Within DFT (PBEsol), a lead substitutional on aluminum in cubic AlP (1 out of 16) is found to have a calculated largest spacing between adjacent energy levels near the Fermi level of 1.094 eV and a calculated electronic gap between occupied and empty levels of 0.000 eV. Experimentally, undoped AlP (F-43m) has a band gap of 2.52 eV.

The (0001) surface of α-quartz SiO2 (P3221) (7.3 Å film) was studied in revPBE, where its EA equals 4.57 eV. As measured, SiO2 (amorphous) has an electron affinity of 0.9 eV (298 K).